{"formula": "Ca3Si8P14", "sg": "P21/c", "case": "P vacancy, site 4e at 0.16 0.55 0.87", "xc": "r2SCAN with HSE06 band edges", "remark": "further charges may be stable", "charge-state transition level (+1/0) referenced to the VBM [eV]": 0.71, "charge-state transition level (+1/0) under the CBM [eV]": 0.81, "charge-state transition level (0/-1) referenced to the VBM [eV]": 1.32, "charge-state transition level (0/-1) under the CBM [eV]": 0.21}
{"formula": "β-Li3TaO4", "case": "point defect Mn_{Li}, 8f site, fractional coordinates 0.18, 0.38, 0.36", "xc": "r2SCAN with HSE06 band edges", "charge-state transition level (+3/+2) referenced to the VBM [eV]": 2.19, "charge-state transition level (+3/+2) under the CBM [eV]": 4.02, "charge-state transition level (+2/+1) referenced to the VBM [eV]": 2.98, "charge-state transition level (+2/+1) under the CBM [eV]": 3.23, "charge-state transition level (+1/0) referenced to the VBM [eV]": 5.00, "charge-state transition level (+1/0) under the CBM [eV]": 1.21}
{"formula": "LaCuS2", "sg": "P21/c", "case": "Cu on La's site", "xc": "HSE", "charge-state transition level (-1/-2) referenced to the VBM [eV]": 0.93, "charge-state transition level (-1/-2) under the CBM [eV]": 1.27}
{"formula": "Li3SbO4", "sg": "P2/c", "case": "point defect C_{O}, at (x, y, z) = (0.28, 0.4, 0.51), Wyckoff 4g", "xc": "HSE", "remark": "further charges may be stable", "charge-state transition level (+4/+2) referenced to the VBM [eV]": 2.26, "charge-state transition level (+4/+2) under the CBM [eV]": 2.89, "charge-state transition level (+2/0) referenced to the VBM [eV]": 2.77, "charge-state transition level (+2/0) under the CBM [eV]": 2.38, "charge-state transition level (0/-1) referenced to the VBM [eV]": 3.27, "charge-state transition level (0/-1) under the CBM [eV]": 1.87}
{"formula": "α-Al2O3", "sg": "R-3c", "case": "N on O's site next to Zr on Al's site", "xc": "HSE", "charge-state transition level (-1/-2) referenced to the VBM [eV]": 8.09, "charge-state transition level (-1/-2) under the CBM [eV]": 0.02}
{"formula": "Mg2OSe", "sg": "Pmmn", "case": "point defect Se_{O}", "xc": "r2SCAN with HSE06 band edges", "charge-state transition level (+1/0) referenced to the VBM [eV]": 0.51, "charge-state transition level (+1/0) under the CBM [eV]": 3.06}
{"formula": "cubic Y2O3", "case": "point defect N_{O}", "xc": "HSE", "charge-state transition level (+3/+2) referenced to the VBM [eV]": 1.11, "charge-state transition level (+3/+2) under the CBM [eV]": 4.54, "charge-state transition level (0/-1) referenced to the VBM [eV]": 2.44, "charge-state transition level (0/-1) under the CBM [eV]": 3.21}
{"formula": "rock-salt MgO", "case": "Li_{Mg}-B_{Mg} pair", "xc": "r²SCAN", "charge-state transition level (0/-1) referenced to the VBM [eV]": 5.42}
{"formula": "In2Te2Se", "sg": "Cc", "case": "Te on In's site, site 4a at 0.05 0.26 0.51", "xc": "r2SCAN+rVV10 with HSE06 band edges", "charge-state transition level (+2/+1) referenced to the VBM [eV]": 0.04, "charge-state transition level (+2/+1) under the CBM [eV]": 1.65, "charge-state transition level (0/-1) referenced to the VBM [eV]": 0.86, "charge-state transition level (0/-1) under the CBM [eV]": 0.83, "charge-state transition level (-1/-2) referenced to the VBM [eV]": 1.58, "charge-state transition level (-1/-2) under the CBM [eV]": 0.10}
{"formula": "Ba4Nb2TeO12", "sg": "R3m", "case": "point defect Nb_{Te}", "xc": "HSE", "charge-state transition level (+1/-1) referenced to the VBM [eV]": 0.86, "charge-state transition level (+1/-1) under the CBM [eV]": 3.57}
{"formula": "monoclinic HfO2", "sg": "P21/c", "case": "N_{O}-Ca_{Hf} pair", "xc": "PBE0", "remark": "the host may rearrange around Ca_Hf–N_O(+4); Ca_Hf–N_O(+4) may not be converged", "charge-state transition level (+4/+3) referenced to the VBM [eV]": 1.08}
{"formula": "Sc2In4O9", "sg": "P-3c1", "case": "interstitial O", "xc": "HSE", "charge-state transition level (+2/+1) referenced to the VBM [eV]": 0.48, "charge-state transition level (+2/+1) under the CBM [eV]": 3.52, "charge-state transition level (+1/0) referenced to the VBM [eV]": 0.65, "charge-state transition level (+1/0) under the CBM [eV]": 3.36, "charge-state transition level (0/-2) referenced to the VBM [eV]": 2.70, "charge-state transition level (0/-2) under the CBM [eV]": 1.31}